RaLa2Cr2TiO9 in Cmmm by r2SCAN+U => effective mass of electrons 3.60 m_e
trigonal CrCu₂O₄Sc in P3̄m1, trigonal by r2SCAN+U => effective mass of electrons 1.10 m_e
monoclinic BiNbO₄ in C2/c, monoclinic by r2SCAN meta-GGA => effective mass of electrons 0.63 m_e
Li2PbCdBr6 in R3 by r2SCAN+rVV10 => effective mass of electrons 1.00 m_e
trigonal CsEuO₈S₂ in P3̄, trigonal by r2SCAN meta-GGA => effective mass of electrons 13.00 m_e
monoclinic Cl₆Ti₂Tl in C2/m, monoclinic by r2SCAN+U+rVV10 => effective mass of electrons 5.30 m_e
CuPt-ordered GaAlAs2 in R3m by r2SCAN meta-GGA => effective mass of electrons 0.10 m_e
wurtzite AlAs by r2SCAN meta-GGA => effective mass of electrons 0.32 m_e [expt.: AlAs (zincblende, F-43m): electron mass = 0.35 m_e (300 K)]
orthorhombic Ba₄InIrO₈ in Cmmm, orthorhombic by r2SCAN meta-GGA => effective mass of electrons 13.00 m_e
rhombohedral BrLi₄N in R3̄m, rhombohedral by r2SCAN meta-GGA => effective mass of electrons 0.42 m_e
orthorhombic ErPS in Pnma, orthorhombic by r2SCAN meta-GGA => effective mass of electrons 0.28 m_e
LiScVCl6 in P-31c by r2SCAN+U => effective mass of electrons 6.20 m_e
monoclinic FLaMoO₄ in C2/m, monoclinic by r2SCAN meta-GGA => effective mass of electrons 1.70 m_e
triclinic CsNpS₄Ti in P1̄, triclinic by r2SCAN+rVV10 => effective mass of electrons 4.30 m_e
orthorhombic CsF₃H₂ in P2₁2₁2₁, orthorhombic by r2SCAN meta-GGA => effective mass of electrons 0.52 m_e
rhombohedral CsF₆N in R3̄m, rhombohedral by r2SCAN meta-GGA => effective mass of electrons 2.00 m_e
orthorhombic Br₂Cl₂Na₂V in Cmmm, orthorhombic by r2SCAN+U+rVV10 => effective mass of electrons 3.80 m_e
InGaF4 in C2/m by r2SCAN meta-GGA => effective mass of electrons 0.56 m_e
trigonal Br₆CsPbTl in P312, trigonal by r2SCAN+rVV10 => effective mass of electrons 1.40 m_e
monoclinic AcCsS₃Sn in P2₁/m, monoclinic by r2SCAN+rVV10 => effective mass of electrons 0.56 m_e
tetragonal Cl₃H₁₂N₅OOs in I4mm, tetragonal by r2SCAN+rVV10 => effective mass of electrons 3.50 m_e
orthorhombic C₆H₁₆Cl₂N₁₂O in Cmc2₁, orthorhombic by r2SCAN+rVV10 => effective mass of electrons 3.00 m_e
orthorhombic NiO₄PbPd in Imma, orthorhombic by r2SCAN+U => effective mass of electrons 0.83 m_e
monoclinic C₄H₃AgN₂O in P2₁/c, monoclinic by r2SCAN+rVV10 => effective mass of electrons 2.40 m_e
Ba(SeH)I in C2/m by r2SCAN+rVV10 => effective mass of electrons 0.93 m_e
DyIBr2 in C2/m by r2SCAN+rVV10 => effective mass of electrons 0.84 m_e
rhombohedral AuFO₂Sr₂ in R3̄m, rhombohedral by r2SCAN meta-GGA => effective mass of electrons 0.73 m_e
K3MgIn3Br8 in R-3m by r2SCAN+rVV10 => effective mass of electrons 1.00 m_e
KNa2InF6 in R3 by r2SCAN meta-GGA => effective mass of electrons 0.65 m_e
tetragonal LuMo₄Na₅O₁₆ in I4₁/a, tetragonal by r2SCAN meta-GGA => effective mass of electrons 4.20 m_e
monoclinic FeMg₂Nb₂O₈ in C2/c, monoclinic by r2SCAN+U => effective mass of electrons 3.40 m_e
triclinic C₁₆H₁₃NO₂ in P1̄, triclinic by r2SCAN+rVV10 => effective mass of electrons 4.80 m_e